According to r2SCAN+rVV10 with HSE06 band edges, S on the Zn site ($\mathrm{S_{Zn}}$) in Zn$_5$Te$_4$S (Imm2, #44) (Wyckoff site 2a, x = 0, y = 0, z = 0) (remark: further charges may be stable) has a transition level above valence band (0/-1) of 1.09 eV, a transition level below conduction band (0/-1) of 0.87 eV, a transition level above valence band (-1/-2) of 1.16 eV and a transition level below conduction band (-1/-2) of 0.81 eV.

At the DFT-HSE06 level, substitutional F on the O site ($\mathrm{F_{O}}$) in gamma-lithium metaborate shows a transition level above valence band (+1/-1) of 6.66 eV and a transition level below conduction band (+1/-1) of 2.55 eV.

According to r2SCAN with HSE06 band edges, P on Ge's site in BaGe2 (Pnma) (site 4c at 0.2 0.25 0.46) (remark: further charges may be stable) has a transition level above valence band (+1/-1) of 0.90 eV and a transition level below conduction band (+1/-1) of 0.09 eV.

At the DFT-r2SCAN level, the Ge-Sn pair ($\mathrm{Ge_{Ga}}$–$\mathrm{Sn_{Ga}}$) in monoclinic gallium oxide (remark: at or just beyond a band edge in HSE06) shows a transition level above valence band (+2/0) of 3.41 eV.

According to DFT-HSE06, the Se vacancy ($\mathrm{V_{Se}}$) in spinel Sc$_2$CdSe$_4$ (remark: further charges may be stable) has a transition level above valence band (+2/0) of 1.20 eV and a transition level below conduction band (+2/0) of 0.15 eV.

At the DFT-HSE06 level, the F-La pair ($\mathrm{F_{O}}$–$\mathrm{La_{Hf}}$) in HZO (Pc, #7) (alloy with ordered site occupancy) (remark: the host may rearrange around F_O–La_Hf(+2)) shows a transition level above valence band (+2/+1) of 0.50 eV and a transition level below conduction band (+2/+1) of 5.08 eV.

According to DFT-HSE06, Al on the As site ($\mathrm{Al_{As}}$) in WZ aluminum arsenide (remark: further charges may be stable) has a transition level above valence band (+4/+1) of 0.04 eV, a transition level below conduction band (+4/+1) of 2.35 eV, a transition level above valence band (+1/0) of 0.59 eV, a transition level below conduction band (+1/0) of 1.80 eV, a transition level above valence band (0/-1) of 1.04 eV and a transition level below conduction band (0/-1) of 1.35 eV.

According to DFT-HSE06, substitutional N on the O site ($\mathrm{N_{O}}$) in Sr$_7$HfB$_6$O$_{18}$ (R-3, #148) (18f site at (0.04, 0.16, 0.38)) has a transition level above valence band (+1/0) of 0.79 eV, a transition level below conduction band (+1/0) of 5.33 eV, a transition level above valence band (0/-1) of 2.27 eV and a transition level below conduction band (0/-1) of 3.85 eV.

At the DFT-HSE06 level, Cd vacancy in CsCdAsSe3 (P21/c) shows a transition level above valence band (+2/0) of 0.52 eV, a transition level below conduction band (+2/0) of 2.31 eV, a transition level above valence band (0/-2) of 1.51 eV and a transition level below conduction band (0/-2) of 1.32 eV.

At the DFT-HSE06 level, substitutional La on the Sr site ($\mathrm{La_{Sr}}$) in Zn$_2$Sr$_2$O$_2$SeS (P3m1, #156) (Wyckoff site 1a, x = 0, y = 0, z = 0) shows a transition level above valence band (+1/0) of 3.07 eV and a transition level below conduction band (+1/0) of 0.03 eV.

At the DD-RSH-CAM level, the O vacancy ($\mathrm{V_{O}}$) in Zr$_3$La$_4$O$_{12}$ (P1, #1) (Wyckoff site 1a, x = 0.66, y = 0.49, z = 0.18) shows a transition level above valence band (-1/-2) of 6.22 eV and a transition level below conduction band (-1/-2) of 0.35 eV.

At the DD-RSH-CAM level, F vacancy in BaWTeO5F2 (P21/c) (site 4e at 0.42 0.03 0.6) (remark: further charges may be stable) shows a transition level above valence band (+1/0) of 4.30 eV and a transition level below conduction band (+1/0) of 1.60 eV.

According to DFT-HSE06, the Si vacancy ($\mathrm{V_{Si}}$) in CdCuAgSiTe$_4$ (I-4, #82) has a transition level above valence band (-2/-3) of 1.11 eV and a transition level below conduction band (-2/-3) of 0.05 eV.

According to DD-RSH-CAM, substitutional vanadium on the La site in rhombohedral lanthanum oxyfluoride (remark: further charges may be stable) has a transition level above valence band (+2/+1) of 2.70 eV, a transition level below conduction band (+2/+1) of 4.83 eV, a transition level above valence band (+1/0) of 3.52 eV, a transition level below conduction band (+1/0) of 4.02 eV, a transition level above valence band (0/-1) of 5.16 eV and a transition level below conduction band (0/-1) of 2.38 eV.

According to DFT-HSE06, C on O's site next to Si on In's site in bixbyite In2O3 (Ia-3) (remark: the host may rearrange around C_O–Si_In(+7); C_O–Si_In(+7) may not be converged; C_O–Si_In(+5) has rearranged away from the named sites; C_O–Si_In(+5) may not be converged) has a transition level above valence band (+7/+5) of 0.88 eV and a transition level below conduction band (+7/+5) of 1.72 eV.

According to DD-RSH-CAM, the O vacancy ($\mathrm{V_{O}}$) in Y$_2$OS$_2$ (P2$_1$/c, #14) (remark: further charges may be stable) has a transition level above valence band (+2/+1) of 2.10 eV, a transition level below conduction band (+2/+1) of 1.95 eV, a transition level above valence band (+1/0) of 2.90 eV and a transition level below conduction band (+1/0) of 1.14 eV.

According to DFT-HSE06, substitutional F on the O site ($\mathrm{F_{O}}$) in Zn$_4$O$_9$As$_2$ (P2$_1$/c, #14) (crystallographic site 4e, x/a = 0.49, y/b = 0.17, z/c = 0.01) (remark: further charges may be stable) has a transition level above valence band (+1/0) of 3.77 eV and a transition level below conduction band (+1/0) of 0.04 eV.

At the DFT-HSE06 level, S on the Hg site ($\mathrm{S_{Hg}}$) in Cd$_2$HgS$_3$ (Cmc2$_1$, #36) shows a transition level above valence band (-1/-2) of 1.61 eV and a transition level below conduction band (-1/-2) of 0.00 eV.

According to DD-RSH-CAM, Li on Zn's site in Mg3ZnS4 (P-43m) (remark: further charges may be stable) has a transition level above valence band (+1/-1) of 1.30 eV and a transition level below conduction band (+1/-1) of 3.80 eV.

At the DFT-HSE06 level, an O self-interstitial ($\mathrm{O_{i}}$) in GeTa$_2$O$_6$ (Cc, #9) shows a transition level above valence band (+2/0) of 1.18 eV, a transition level below conduction band (+2/0) of 2.12 eV, a transition level above valence band (0/-2) of 2.34 eV and a transition level below conduction band (0/-2) of 0.96 eV.

According to DFT-r2SCAN, Cd on Ga's site next to a vacancy of N in wurtzite GaN (P63mc) has a transition level above valence band (+2/0) of 0.04 eV.

According to r2SCAN+rVV10 with HSE06 band edges, substitutional F on the Se site ($\mathrm{F_{Se}}$) in gamma-indium monoselenide (R3m, #160) (Wyckoff site 3a, x = 0, y = 0, z = 0.28) (remark: further charges may be stable) has a transition level above valence band (+1/-1) of 0.83 eV and a transition level below conduction band (+1/-1) of 0.32 eV.

According to DFT-r2SCAN, Be on Si's site next to vanadium (V, which isn't a vacancy) on Si's site in 4H-SiC (P63mc) has a transition level above valence band (0/-1) of 0.29 eV and a transition level above valence band (-1/-2) of 1.87 eV.

At the DFT-HSE06 level, Si on Ga's site in In7GaP8 (F-43m) shows a transition level above valence band (+1/0) of 1.41 eV and a transition level below conduction band (+1/0) of 0.00 eV.